Simulation summary

At the LAK + Landauer transport level, N at the symmetric (10-13)[1-210] tilt GB in Ru (hcp) (interstitial segregant, 2.25 atoms/nm² of boundary) (remark: the same calculation in r2SCAN missed its lab check on pure metals' clean boundaries; may not be converged) shows a RA_doped − RA_clean of 0.076 fΩ m², an area-normalized resistance of 0.394 fΩ m², an average probability of electron reflection of 41.0 % and a G/A (Landauer) of 1.041 ×10¹⁵ S/m². According to r2SCAN + Boltzmann transport, hexagonal close-packed osmium has an a-axis phonon-limited resistivity at 373 K of 10.9 micro-ohm cm, an electron-phonon resistivity at 373 K along [001] of 7.28 micro-ohm cm and an orientationally averaged phonon-limited resistivity at 373 K of 9.34 micro-ohm cm. At the DFT (r2SCAN) level, argon at an interstitial site (Ar_i) in m-hafnium dioxide (lowest-energy state along the hop path) (remark: not checked against measurements) shows a relaxation volume in charge state 0 of 13.1 Å^3. At the r2SCAN-D4//ωB97X-D3(BJ) level, the gas-phase ion-pair formation e⁻ + SeBr(NH2) → Se(NH2)⁺ + Br⁻ + e⁻ (remark: not checked against measurements) shows a thermodynamic energy threshold E_thr at 0 K of 7.45 eV. According to HSE06 ΔSCF on r2SCAN+rVV10 geometries, a Si atom (in C2H6Si; bonded to 2 C, and to 2 O of the surface) of the adsorbed product of the step O-H* + O-SiMe2(NMe2)* → (O)2SiMe2* + HNMe2 (earlier: SiMe2(NMe2)2 binds at O-H and loses NMe2 as HNMe2) on amorphous SiO2 surface with OH at an areal density of 4.1 nm⁻² (coverage = 0.69/nm2) (remark: its lab check passed, but had no case like this; one small patch, and a learned potential made the glass; the surface is metastable, as it has a lower form; the product may have lower forms) has a Si 2p3/2 core-level binding energy (CLBE, from the surface's pre-adsorption vacuum level, aligned to one measured peak) of 107.70 eV and a Si 2p3/2 core-level shift with respect to the substrate line of -1.21 eV. At the r2SCAN-D4//ωB97X-D3(BJ) level, the reaction VOCl2(g) → VCl2(g) + O(g) (remark: not checked against measurements) shows an energy required to break the bond at T = 0 K of 6.24 eV. According to LAK on r2SCAN geometries, an O atom (bonded to 1 In and 2 Zn; 3.81 Å from the defect) at interstitial H (charge +1; as a hydroxyl; nearest metals Ga at 2.3 Å, In at 2.7 Å, In at 2.8 Å, Ga at 2.8 Å and In at 3.0 Å) in non-crystalline InGaZnO4 (remark: such values missed their lab check; a learned potential made the glass) has an oxygen-17 quadrupolar coupling C_Q of 4.45 MHz. According to RPBE//rev-vdW-DF2, (CH3)3CNH2 adsorbed on Rh(111) precovered with 7.9 NH per nm² (1.01 nm² cell) (remark: the same calculation in rev-vdW-DF2 missed its lab check on clean surfaces; it binds differently on the clean surface) has a change in E_ads with respect to the pristine surface (positive = less strongly bound) of 0.44 eV.